First-principles data

We ran PET-MAD-S 1.6 (machine-learned potential) on V_Ag× in AuAg2 (I4/mmm) (Au-rich environment, 27 atoms per supercell) and found that its E_f is 0.75 eV.

When Ca_Ba× in BaCa2Au2 (Cmc21) (vs. pure elements, 30 atoms/cell) is calculated with HSE06 (remark: doubtful: it includes the strain energy of another functional's geometry), the E_f is 0.07 eV.